Calculated properties

Q: What does DFT-HSE06 give for a beryllium substitutional (BeGe) (site 2 of 2) in germanium-III (1 out of 24) (remark: doubtful: it includes the strain energy of another functional's geometry)?
A: The energy of substitution is 2.14 eV.

Task: estimate the DFT-PBEsol result for an arsenic substitutional on vanadium (As_{V}) in MgVO₃ (Cmcm) (1 out of 6).
Answer: cell spin magnetic moment 4 Bohr magnetons and largest on-site spin moment 0.755 Bohr magnetons

Task: estimate the DFT-r2SCAN result for La₄Co₂PdAuC₂ (I4/mmm).
Answer: ΔHf -0.48 eV atom⁻¹

Task: estimate the HISS result for a rhenium substitutional on silver (ReAg) in L12 Pt₃Ag (Pm3̄m) (1 out of 8).
Answer: DOS near EF (about ±0.4 eV) 0.651 states/eV per atom